DFT results

| Compound | Case | Theory | Remark | ⁸⁹Y isotropic hyperfine coupling constant [MHz] | A_dip(⁸⁹Y) (A∥ = A_iso + 2A_dip) [MHz] |
|---|---|---|---|---|---|
| cubic yttria | Ge-on-Y substitution (Ge(Y)), charge 0, spin 1/2, on the Y site with 6 O at a mean 2.28 Å, about C3 symmetry, nucleus: Y with 6 O at 2.27 to 2.32 Å, 5.45 Å from the atom with the most spin, mean of 3 alike | DD-PBE0 on HSE06 geometries | this charge is never the stable one; the isotropic part lacks core polarization | -0.81 | -0.04 |